rev-vdW-DF2 run on bare α-quartz SiO2(0001), closed by siloxane bridges, band of the antisymmetric deformation of CH3 bonded to Si (6 modes per cell) at the reacting site after the step SiMe3(NMe2) → SiMe3* + NMe2*, supercell cross-section 1.4 nm² (remark: not checked against measurements; the product may have lower forms) finished: I_IR per cell (E ⊥ surface) = 7.2 km/mol
DFT-PBEsol run on bare surface of amorphous InGaZnO4, band of the rock of CH3 bonded to Al (the 2nd highest in wavenumber of 4 such; one mode per cell) at the reacting site before the step AlMe2* → AlMe* + Me* (earlier: AlMe3 monomer dissociates at its bond to Me), supercell cross-section 1.2 nm² (remark: not checked against measurements; one small patch, and a learned potential made the glass) finished: I_IR per cell (E ⊥ surface) = 15 km/mol
DFT-PBEsol run on fluorinated monoclinic HfO2(-111), with 18.3 F per nm², band of the Hf-F stretch of F bonded to two Hf (mixed with the skeletal bend at Hf bonded to four F and three O; skeletal bend at Hf bonded to three F and four O; the lower in wavenumber of 2 such; 3 modes per cell), 1.3 nm² cell (remark: not checked against measurements; less sure, as it couples to atoms that were held; rough, from few k-points) finished: I_IR per cell (in-plane, x + y) = 140 km/mol
r²SCAN+rVV10 run on hydroxylated (111) facet of bixbyite-structured In2O3 with 3.4 bridged OH groups/nm², band of the skeletal bend at Mo bonded to Cl and three O (mixed with the skeletal bend at In bonded to six O; In-O stretch of O bonded to In and Mo; 2 modes per cell) at the reacting site after the step O-H* + MoO2Cl2 → O-MoO2Cl* + HCl, supercell cross-section 1.8 nm² (remark: not checked against measurements; the product may have lower forms) finished: I_IR per cell (E ⊥ surface) = 0.2 km/mol
DFT-PBEsol run on pristine Ru(0001), band of the C-H stretch of CH3 bonded to Ru and Si (the highest in wavenumber of 3 such; 2 modes per cell) at the reacting site before the step Cl* + SiMe3* → SiMe3Cl (earlier: SiMe3Cl dissociates at its bond to Cl), supercell cross-section 1.0 nm² (remark: not checked against measurements) finished: I_IR per cell (E ⊥ surface) = 2.4 km/mol
r²SCAN+rVV10 run on pristine Mo(110), band of the skeletal bend at N bonded to two C and two Mo (mixed with the rock of CH3 bonded to N; symmetric Mo-N stretch of N bonded to two C and two Mo; one mode per cell) at the reacting site before the step NMe2* → NMe* + CH3* (earlier: NMe2 is adsorbed alone), supercell cross-section 1.1 nm² (remark: not checked against measurements) finished: I_IR per cell (E ⊥ surface) = 0.0 km/mol
rev-vdW-DF2 run on otherwise H-covered Si(110), band of the bend of SiH bonded to three Si (4 modes per cell) beside the reacting site before the step SiH3CH3(g) → SiH3* + CH3* (at two bonded surface atoms (bare Si and bare Si)), 1.3 nm² cell (remark: not checked against measurements) finished: I_IR per cell (E ⊥ surface) = 1.9 km/mol
DFT-PBEsol run on clean AlN(10-10) slab, band of the C-H stretch of CH3 bonded to N (the 5th highest in wavenumber of 6 such; one mode per cell) at the reacting site after the step Hf(NMe2)4 → Hf(NMe2)3* + NMe2*, supercell cross-section 0.9 nm² (remark: not checked against measurements; the product may have lower forms; rough, from few k-points) finished: I_IR per cell (in-plane, x + y) = 17 km/mol
rev-vdW-DF2 run on a-Si3N4 with 4.3 NH2 sites/nm² and 4.3 NH sites/nm², band of the C-H stretch of CH3 bonded to N (the 2nd highest in wavenumber of 3 such; one mode per cell) at the reacting site after the step N-H* + Hf(NMe2)4 → N-Hf(NMe2)3* + HNMe2, supercell cross-section 1.2 nm² (remark: not checked against measurements; one small patch, and a learned potential made the glass; the product may have lower forms) finished: I_IR per cell (E ⊥ surface) = 0.9 km/mol
rev-vdW-DF2 run on pristine Ir(111), band of the symmetric Ir-Si stretch of SiH bonded to three Ir (mixed with the bend of IrH bonded to 9 Ir and Si; 2 modes per cell) at the reacting site after the step SiH2Cl* → SiH2* + Cl* (earlier: SiH2Cl2 dissociates at its bond to Cl), supercell cross-section 1.0 nm² (remark: not checked against measurements; one H had left the Si atom beforehand, which the equation doesn't show; the product may have lower forms) finished: I_IR per cell (E ⊥ surface) = 3.6 km/mol
DFT-PBEsol run on bare W(110), band of the C-H stretch of CH bonded to two C and two W (mixed with the C-H stretch of CH bonded to two C and W; 2 modes per cell) at the reacting site after the step RuCp2 → Ru(C5H5)* + C5H5*, 1.1 nm² cell (remark: not checked against measurements; the product may have lower forms) finished: I_IR per cell (E ⊥ surface) = 0.1 km/mol
rev-vdW-DF2 run on pristine Rh(111), band of the Mo-O stretch of O bonded to Mo (one mode per cell) at the reacting site after the step MoO2Cl* → MoO2* + Cl* (earlier: MoO2Cl2 dissociates at its bond to Cl), supercell cross-section 1.0 nm² (remark: not checked against measurements; the product may have lower forms) finished: I_IR per cell (E ⊥ surface) = 74 km/mol
DFT-PBEsol run on bare p(2x2) Ge(100) slab with buckled Ge–Ge dimers, band of the symmetric N-C stretch of CH3 bonded to N (the higher in wavenumber of 2 such; 3 modes per cell) at the reacting site after the step Hf(NMe2)4 → Hf(NMe2)3* + NMe2*, supercell cross-section 1.3 nm² (remark: not checked against measurements; another conformer than in r2SCAN+rVV10; the product may have lower forms; rough, from few k-points) finished: I_IR per cell (in-plane, x + y) = 430 km/mol
DFT-PBEsol run on hydroxylated α-Al2O3(0001) slab bearing 15.3 bridging OH per square nanometer of surface, band of the antisymmetric deformation of SiH3 bonded to O (mixed with the O-Si stretch of SiH3 bonded to O; 2 modes per cell) at the reacting site after the step O-H* + SiH3(NSi2H6) → O-SiH3* + disilazane, supercell cross-section 1.4 nm² (remark: not checked against measurements; the product may have lower forms) finished: I_IR per cell (E ⊥ surface) = 1.3 km/mol